Formula, Space group, Case, Functional, Remark, Result
Ti3Si4C7, #160, "Al-for-Si substitution (Al_Si) (site 4 of 4), 25% Al", GGA-PBEsol, doubtful, net spin moment of the cell 0.089 μB; largest spin moment on one atom 0.043 μB
Ga5Al2Sb7, #160, "neutral antisite Ga on the Sb sublattice (Ga_Sb) (site 1 of 7), 42-atom cell", GGA-PBEsol, doubtful: it relaxed to a cell whose proportions differ from the given one's by over 8%, calculated gap between filled and empty levels 0.000 eV
(100)-oriented HfCo4As2 surface, #136, 10.4 Å film, GGA-PBEsol, -, density of states within about 0.2 eV of the Fermi level 1.119 states/eV per atom; spin polarisation near the Fermi level -32.53 %; largest spin moment on one atom 1.714 μB
Mn3Co, Fm-3m, -, MEAM (force field), -, volume 11.8 Å³/atom
Ir3B2, Fdd2, "(010) surface, 9.0 Å film", MACE-MPA-0 (machine-learned potential), -, surface energy 2.56 J/m2
Cu2GeSTeSe, #1, -, LDA, doubtful: it includes the strain energy of another functional's geometry, energy of mixing from Cu2GeSSe2 and Cu2GeSTe2 in the Imm2 structure 7.364 meV/atom
YZr2Zn9, #12, "Sc-for-Zr substitution (Sc_Zr), 1 in 6", GGA-PBEsol, -, density of states within about 0.4 eV of the Fermi level 0.664 states/eV per atom
Pd2SnTe3Se3, #8, "neutral Pd vacancy (V_Pd) (site 1 of 2), 27-atom cell, from the pure elements", GGA-PBEsol, "doubtful: the cell, or its vacuum, may be too small for this result", defect formation energy 1.56 eV
ScPd2AgGa2, #164, "neutral Pd vacancy (V_Pd), 36-atom cell, from the pure elements", GGA-PBEsol, -, defect formation energy 1.74 eV
Ag5Cu4, #12, "Ni-for-Ag substitution (Ni_Ag) (site 2 of 3), 1 in 20", HSE, doubtful: it includes the strain energy of another functional's geometry, substitution energy 0.71 eV
Pt5Al3, #55, "Au-for-Pt substitution (Au_Pt) (next to 5 Al and 7 Pt), 1 in 20", optB88-vdW, doubtful: it includes the strain energy of another functional's geometry, substitution energy 1.08 eV
Zn3N2, #206, -, r2SCAN+D3(BJ), -, calculated gap between filled and empty levels 0.169 eV